Calculated properties

Formula, Symmetry, Functional, Remark, Result
Mg2SnGe2O8, C2/m, MS2, doubtful: it includes the strain energy of another functional's geometry, heat of formation -2.05 eV per atom
NiZnAs, "P4/nmm, No. 129", rev-vdW-DF2, -, DOS near EF (about ±0.4 eV) 0.448 states/eV per atom